Calculated properties

* Mg2Zn3S4Te (R3m): r2SCAN mean atomic volume 22.6 Å^3/atom
* ordered Mg0.4Cd0.6S (#160), at 1 GPa: HSE06 calculated electronic band gap 2.76 eV
* Al5N2As3 (#44): mBEEF mean atomic volume 16.7 Å^3/atom
* K2SiP2 (#72): r²SCAN+D3(BJ) ΔHf -0.63 eV atom⁻¹
* RuIr (Pmma): r2SCAN DOS within ~0.2 eV of EF 0.878 states/eV per atom, avg. Fermi velocity vF 5.257 10⁵ m/s, intraband plasma frequency ωp (isotropic average) 8.309 eV, directionally averaged resistivity–mean free path product 4.899 10⁻¹⁶ Ω m²
* Pb3HgTe4 (C2/m): PET-OMAD-S (machine-learned potential) frequency of the lowest Γ-point optical mode (negative values denote imaginary frequencies) 27.74 cm⁻¹
* Ga3SbS3 (#8): LDA mean atomic volume 23.8 Å^3/atom
* Ag2Mg (#15): HSE06 (remark: doubtful: it includes the strain energy of another functional's geometry) ΔHf -0.16 eV atom⁻¹